## GdLuCo2Si2 (Imma)
PBEsol results
Poisson's ratio (Hill): 0.262
longitudinal sound speed in the polycrystalline material: 4.644 km/s
polycrystalline shear wave velocity: 2.639 km/s
Debye temperature (elastic): 343.5 K

## Ca₂AlGaO₅ (Cm)
SCAN+rVV10 results
remark: doubtful
m_h* (harmonic average over directions): 1.317 m_e